Calculated properties

[DD-r²SCANH+SOC] Cd4HgS4Te (Imm2), (001) biaxial strain, ε = +1%: computed band-gap energy = 1.25 eV
[HSE06+D3(BJ)] CdHg2S3 (P1): computed band-gap energy = 1.75 eV
[HSE06 hybrid DFT] RuPt2Al4 (R-3m), under uniaxial strain of +2% in the [0001] direction, other dimensions fixed: computed band-gap energy = 0.00 eV
[HSE06 hybrid DFT] Pd2InGa (P4/mmm): computed band-gap energy = 0.00 eV
[DFT-LDA] TiNi2Ge (P63/mmc), on the lattice of ZrNi2Ge: computed band-gap energy = 0.00 eV
[r2SCAN meta-GGA] fluorite-type SrCl2 (Fm-3m): computed band-gap energy = 5.95 eV [experiment: band gap 7.5 eV]
[OFR2] Zr4PdPt3Ge4 (P-43m): computed band-gap energy = 1.04 eV
[HSE06 hybrid DFT] Cs2SrCaBr6 (Fm-3m): computed band-gap energy = 5.45 eV
[HISS] HfTa2W3C6 (P4/mmm): computed band-gap energy = 0.00 eV
[HSE06 hybrid DFT] CaMgLaAg (P4mm): computed band-gap energy = 0.00 eV
[DFT (PBEsol)] Mn6FeCoNi4 (I4/mmm): computed band-gap energy = 0.00 eV
[r²SCAN+D3(BJ)] Li2Mg2TlGaO6 (C2): computed band-gap energy = 2.32 eV
[HSE06 hybrid DFT] Mg2AgGaTe4 (I-42m), under uniaxial strain of +4.5% in the [001] direction, other dimensions fixed: computed band-gap energy = 1.98 eV
[LDA (VWN)] HfAu5Al4 (P4/mmm), lattice fixed to that of HfIr5Al4: computed band-gap energy = 0.00 eV
[WC] Ba2AlNbO6 (barium aluminum niobate) (Fm-3m), uniaxial strain ε = -2.4% along [111]: computed band-gap energy = 2.89 eV
[HSE12s] Y2PdCd (P4/mmm): computed band-gap energy = 0.00 eV
[TASK] BS (boron monosulfide) (Fmm2), lattice fixed to that of BSe: computed band-gap energy = 2.22 eV [experiment: BS (rhombohedral (r-BS), R-3m): optical gap 3.1 eV (powder, absorption onset at 400 nm, p-type, UV-vis absorption)]
[PBEsol+DMFT] Mg3CuS3Se (Cm): computed band-gap energy = 0.00 eV
[HSE06 hybrid DFT] MnFe2Al (Fm-3m), on the lattice of MnFe2Ga: computed band-gap energy = 0.00 eV
[HISS] WO3 (P-421m): computed band-gap energy = 3.21 eV [experiment: WO3 (phase not stated): band gap 2.7 eV (indirect, approximate)]
[HISS+SOC] CsPbBr3 (cesium lead tribromide) (Cmcm), +3.6% equibiaxial strain in (010), other strain components zero: computed band-gap energy = 2.95 eV
[r2SCAN meta-GGA] MgAg2GeS4 (P-42m), lattice fixed to that of MgAg2SnS4: computed band-gap energy = 0.87 eV
[r2SCAN meta-GGA] ordered Mg0.6Zn0.4O (R-3m), pressurized to 2 GPa: computed band-gap energy = 3.72 eV
[B3LYP] Mg3Se2Te (Imm2): computed band-gap energy = 3.26 eV